Simulation summary

| formula | symmetry | case | theory | remark | electron affinity χ [eV] | observed |
|---|---|---|---|---|---|---|
| SrAl2Te4(101) | #125 | film thickness 7.7 Å | BLYP | - | 3.3 | - |
| RbTl2F7(100) | #65 | film thickness 6.9 Å | DFT-PBEsol | - | 6.2 | - |
| Al2O3 | C2/c | (010) surface, 11.5 Å film | hybrid DFT (HSE06) | - | 2.9 | Al2O3 (phase not stated): electron affinity = 1 eV |
| ordered Mg0.2Cd0.4Zn0.4Se(11-20) | #160 | film thickness 6.2 Å | optPBE-vdW | - | 4.2 | - |
| zinc telluride (ZnTe) | #181 | (11-20) face, film thickness 11.4 Å | r2SCAN+rVV10 | - | 4.3 | ZnTe (cubic, F-43m): electron affinity = 3.53 eV (298 K) |
| TiSnS4(110) | #74 | film thickness 5.0 Å | DFT-PBEsol | - | 5.3 | - |
| MgZn2O3(010) | #31 | film thickness 9.6 Å | DFT-PBEsol | - | 3.7 | - |
| ordered K0.5Na0.5RuO3(001) | #15 | film thickness 13.7 Å | DFT (r2SCAN) | not the ground state; doubtful | 4.0 | - |
| zirconium disulfide (ZrS2) | #166 | 2D sheet, thickness 1 layer | r2SCAN+D3(BJ) | - | 5.2 | - |
| K5AuP2(11-20) | #166 | film thickness 11.1 Å | hybrid DFT (HSE06) | - | 1.8 | - |
| SrHI | P4/nmm | sheet, 1 layer | rev-vdW-DF2 | - | 2.5 | - |
| Cd2GeSe4(101) | #121 | film thickness 5.2 Å | r2SCAN+rVV10 | - | 3.8 | - |
| ordered Cd0.4Zn0.6S0.4Te0.6(11-20) | #160 | film thickness 4.2 Å | DFT (r2SCAN) | - | 3.2 | - |
| Fr2MgF4(100) | #139 | film thickness 10.5 Å | hybrid DFT (HSE06) | - | 1.3 | - |
| ordered MoS0.5SeTe0.5 | - | 2D sheet | N12-SX | doubtful | 3.7 | - |
| Sr4SbTe2Cl | I4/mmm | (100) surface, 16.3 Å film | PBEsol+D3(BJ) | - | 2.0 | - |
| YScInN3 | P4/nmm | (100) surface, 9.9 Å film | DFT (r2SCAN) | - | 3.1 | - |
| Rb2YScS4 | - | (11-20) film, about 8 Å thick, with Na for the outermost Rb | DFT-PBEsol | - | 2.1 | - |
| Cu2CrS4 | #111 | 2D sheet, 2 layers thick | mTASK | - | 5.0 | - |
| AuRhO2 | P63/mmc | (10-10) surface, 5.3 Å film | HISS+SOC | - | 4.1 | - |
| ordered Mg0.5Cd0.25Zn0.25Se(010) | #8 | film thickness 10.4 Å | DFT (LDA) | - | 4.1 | - |
| ordered In0.25Al0.75P0.5As0.5(010) | #8 | film thickness 4.0 Å | hybrid DFT (HSE06) | - | 3.5 | - |
| alpha-gallium oxide(0001) | - | film thickness 6.7 Å | DFT (LDA) | - | 4.6 | Ga2O3 (C2/m): electron affinity = 4 eV |
| Li2ZnSi | P63/mmc | (0001) surface, 4.1 Å film | DFT-PBEsol | - | 1.9 | - |
| Sr2Ca2SbBiO(100) | #107 | film thickness 9.5 Å | DFT-PBEsol | - | 2.6 | - |
| Sr2AlBiO6(100) | #87 | film thickness 5.6 Å | EV93 | - | 3.3 | - |
| Sr5S4Se | C2/m | (100) surface, 6.1 Å film | HSEsol | - | 2.7 | - |
| NbPo2H | #160 | 2D sheet, 2 layers thick | r2SCAN+rVV10+SOC | - | 3.5 | - |
| YAgS2 | - | slab model of the (001) surface, slab thickness of about 12 Å, indexed in the ordered cell, S atoms nearest the surface replaced with Te | HISS | - | 3.6 | - |
| SrMoO4 | P21/c | (001) surface, 3.5 Å film | DFT (r2SCAN) | - | 2.6 | - |
| CdAt2 | #164 | 2D sheet, 3 layers thick | DFT-PBEsol | - | 4.3 | - |
| Li2PdBr6 | #162 | 2D sheet, 3 layers thick | HSE06+D3 | - | 5.6 | - |